Computed values

| compound | space group | system | functional | remark | result |
|---|---|---|---|---|---|
| rhombohedral Cu₃TiTe₃I | R3m | temperature: 300 | r²SCAN+rVV10 | - | lattice thermal conductivity along c at 300 K by the Boltzmann equation in r2SCAN 3.72 W/(m K) |
| rock salt BaSe | - | wavelength: 355, thickness: 2000, diameter: 80, bias: 5, gap: HSE06, bands: semilocal, electron mobility: 42, hole mobility: 22, shift: 0.59 | a device simulation on DFT inputs | with an input set by hand | mobility of electrons in the photodiode 42.0 cm²/(V s); mobility of holes in the photodiode 22.0 cm²/(V s) |